DFT results

With PET-OMat-S (machine-learned potential), we obtain for BaFe2TiO6 [R3] (uniaxial ε_[0001] = +2%, ε⊥ = 0) a ΔE vs. the undeformed cell of 3.104 meV per atom and a uniaxial normal stress (compression negative) of 3.877 GPa. With r2SCAN+D3(BJ), we obtain for Mg2SSe [P-4m2] (-0.8% uniaxial strain along [001]) a ΔE vs. the undeformed cell of 0.135 meV per atom and a uniaxial normal stress (compression negative) of -0.219 GPa. With DFT (LDA), we obtain for ZnO [F-43m] (-3% biaxial strain in the (110) plane) a ΔE vs. the undeformed cell of 12.38 meV per atom and a ⟨σ∥⟩ (tension positive) of -5.546 GPa. With rigid-ion Morse (force field), we obtain for cubic BaTiO3 [Pm-3m] (+1% biaxial strain in the (111) plane) a ΔE vs. the undeformed cell of 2.946 meV per atom and a ⟨σ∥⟩ (tension positive) of 3.615 GPa. With PET-OMat-S (machine-learned potential), we obtain for Fe4STe3 [Pmm2] ((100) biaxial strain, ε = -1%) a ΔE vs. the undeformed cell of 1.018 meV per atom and a ⟨σ∥⟩ (tension positive) of -0.134 GPa. With revPBE+SOC, we obtain for a sheet of Sb2Se2Te (+0.75% biaxial strain in its plane) (remark: doubtful: it includes the strain energy of another functional's geometry) a ΔE vs. the undeformed cell of -4.772 meV per atom. Calculations on Ca3Ag3SbPAs [P-6] ((0001) biaxial strain, ε = -0.5%) with DFT (PBEsol) yield a ΔE vs. the undeformed cell of 0.432 meV per atom and a ⟨σ∥⟩ (tension positive) of -0.607 GPa. With PET-OMat-S+D3(BJ) (machine-learned potential), we obtain for Zr2GeSiO8 [I-4] ((100) biaxial strain, ε = -1%) a ΔE vs. the undeformed cell of 2.261 meV per atom and a ⟨σ∥⟩ (tension positive) of -3.618 GPa. Calculations on Fe3Co2O5 [R-3m] (-1.5% uniaxial strain along [0001]) with PET-OMat-S (machine-learned potential) (remark: doubtful: it relaxed to a cell whose proportions differ from the given one's by over 8%) yield a ΔE vs. the undeformed cell of 1.022 meV per atom and a uniaxial normal stress (compression negative) of -2.161 GPa. Calculations on InGa2Al2P5 [Imm2] ((010) biaxial strain, ε = -2.4%) with PET-OMat-S (machine-learned potential) yield a ΔE vs. the undeformed cell of 12.26 meV per atom and a ⟨σ∥⟩ (tension positive) of -3.833 GPa. Calculations on VTa2NbS8 [Pmmm] ((001) biaxial strain, ε = -2%) with PET-OMat-S (machine-learned potential) yield a ΔE vs. the undeformed cell of 13.78 meV per atom and a ⟨σ∥⟩ (tension positive) of -5.842 GPa. Calculations on zirconium trichloride (ZrCl3) [P63/mcm] (uniaxial ε_[1-100] = +1.5%, ε⊥ = 0) with DFT (LDA) yield a ΔE vs. the undeformed cell of 0.614 meV per atom and a uniaxial normal stress (compression negative) of 0.451 GPa. With EAM (force field), we obtain for Pd2Cu3 [P4/mmm] (+2.25% shear strain between [110] and [001]) a ΔE vs. the undeformed cell of 1.455 meV per atom and a stress in shear of 1.539 GPa. With rigid-ion Morse (force field), we obtain for MgZn3O4 [P3m1] ((0001) biaxial strain, ε = +1%) a ΔE vs. the undeformed cell of 1.167 meV per atom and a ⟨σ∥⟩ (tension positive) of 1.548 GPa. Calculations on Co3Pd [C2/m] ((001) biaxial strain, ε = -1.5%) with MEAM (force field) yield a ΔE vs. the undeformed cell of 9.802 meV per atom and a ⟨σ∥⟩ (tension positive) of -8.994 GPa. Calculations on LaScIn6 [P4/mmm] ((001) biaxial strain, ε = +2.4%) with SevenNet-l3i5 (machine-learned potential) yield a ΔE vs. the undeformed cell of 4.462 meV per atom and a ⟨σ∥⟩ (tension positive) of 1.127 GPa. With SevenNet-0 (machine-learned potential), we obtain for Mn2PI [Cm] (-3% uniaxial strain along [100], other dimensions held) (remark: doubtful: it relaxed to a cell whose proportions differ from the given one's by over 8%) a ΔE vs. the undeformed cell of 5.253 meV per atom and a uniaxial normal stress (compression negative) of -2.636 GPa. Calculations on TaNbRu2 [P4/mmm] (-3.6% biaxial strain in the (001) plane, other dimensions held) with PET-OMat-S (machine-learned potential) yield a ΔE vs. the undeformed cell of 70.75 meV per atom and a ⟨σ∥⟩ (tension positive) of -21.00 GPa. With PBE+D3, we obtain for gallium antimonide-I (uniaxial ε_[001] = -2.4%, ε⊥ = 0) a ΔE vs. the undeformed cell of 3.349 meV per atom and a uniaxial normal stress (compression negative) of -1.841 GPa. With MACE-MPA-0 (machine-learned potential), we obtain for titanium monosilicide (TiSi) [Cmmm] (uniaxial strain ε = -3.6% along [001]) a ΔE vs. the undeformed cell of 7.664 meV per atom and a uniaxial normal stress (compression negative) of -4.620 GPa. With MACE-MPA-0 (machine-learned potential), we obtain for Cs2CuF6 [Fm-3m] (-2% uniaxial strain along [111]) a ΔE vs. the undeformed cell of 0.559 meV per atom and a uniaxial normal stress (compression negative) of -0.380 GPa. With EAM (force field), we obtain for Co3Pd2Ni3 [Pm] (under biaxial strain of +2% in the (001) plane, other dimensions fixed) a ΔE vs. the undeformed cell of 10.84 meV per atom and a ⟨σ∥⟩ (tension positive) of 6.748 GPa. With SevenNet-l3i5 (machine-learned potential), we obtain for WMoO6 [Cmm2] (uniaxial strain ε = +1% along [010]) a ΔE vs. the undeformed cell of 0.541 meV per atom and a uniaxial normal stress (compression negative) of 1.208 GPa. Calculations on Zr2Ti3N5 [R-3m] (-1.5% biaxial strain in the (0001) plane) with MACE-MPA-0 (machine-learned potential) yield a ΔE vs. the undeformed cell of 6.385 meV per atom and a ⟨σ∥⟩ (tension positive) of -6.509 GPa.